## B2NAs in R3m
PBEsol results
volumetric mass density: 4.774 g/cm³
average nearest-neighbor distance ⟨d_NN⟩: 1.717 angstrom
a-axis length: 3.007 angstrom
unit-cell parameter c: 29.47 angstrom
mean As-site bond distance (CN = 4): 1.957 angstrom

## Ag2LiInBr2Cl4 in P1, on the lattice of Na2LiInBr2Cl4
r²SCAN results
wavenumber of the lowest-lying optical phonon at the Brillouin zone centre (negative if imaginary): 30.78 cm^-1
mean electronic dielectric constant ε_∞: 3.454
direction-averaged n(0): 1.858

## TiNbAl2 in Fm-3m, on the lattice of TiNbRu2
SCAN results
remark: doubtful
electronic DOS in a window of about ±0.2 eV centered on the Fermi energy: 0.723 states/eV per atom

## Sn2HfSe4Te2 in C2/m, monoclinic
rVV10 results
volumetric mass density: 6.068 g/cm³
average nearest-neighbor distance ⟨d_NN⟩: 2.734 angstrom
a-axis length: 13.69 angstrom
length of lattice vector b: 3.888 angstrom
unit-cell parameter c: 10.36 angstrom
angle β between the conventional lattice vectors a and c: 101.6 °